formula, space group, system, method, result
Ta3FeRh2, P4/mmm, on the lattice of Hf3FeRh2, DFT (PBEsol), electronic density of states near the Fermi level (within about 0.2 eV) 0.987 states/eV per atom; spin polarization near the Fermi level 25.95 %; largest atomic spin magnetic moment 1.480 μ_B
RuSi, Pnma, -, DFT-LDA, electronic density of states near the Fermi level (within about 0.2 eV) 0.681 states/eV per atom
NbVF6, No. 139, -0.5% uniaxial strain along [110], CHGNet 0.3.0 (machine-learned potential), mean atomic volume 17.0 Å³ per atom
Li2RaSnSe4, No. 121, -, PET-MAD-S 1.6 (machine-learned potential), E_form -1.30 eV per atom
ordered Sr1.5Ca0.5NF, No. 166, -, r2SCAN meta-GGA, lattice parameter along the a axis 7.387 Å; unit-cell parameter c 18.38 Å; calculated density 4.231 g/cc; avg. NN distance rNN 2.543 Å
Sc4P3Se, I4/mmm, -, DFT (PBEsol), c33 240.3 GPa; c44 52.58 GPa; Poisson's ratio from the Hill-averaged bulk and shear moduli 0.222; longitudinal sound velocity vl (polycrystalline) 7.028 km/s; transverse wave speed cT in a polycrystalline solid 4.202 km/s; Debye temperature from elastic wave velocities 524.0 K
Zr5MoN6, P-3m1, -, DFT (PBEsol), wavenumber of the lowest-lying optical phonon at the Brillouin zone centre (negative if imaginary) 97.04 cm^-1
Ru2PdSi2, P4/mbm, -, r2SCAN meta-GGA, E_form -0.51 eV per atom